Computed values

formula; case; method; remark; log10 kf(200 °C) in s⁻¹; log10 kf(300 °C) in s⁻¹; log10 kf(400 °C) in s⁻¹
the reaction Ru(cymene)(tmm)* → Ru(cymene)* + tmm* on Ru(0001) precovered with 1.9 tmm per nm²; 1.59 nm² cell, cymene: p-cymene, tmm: trimethylenemethane; harmonic transition-state theory on RPBE//rev-vdW-DF2; "only an estimate, as no saddle converged; may be too fast, as any rise to the separated fragments isn't counted; the reactant is unbound in this method, so this means little"; -20.0; -14.1; -10.0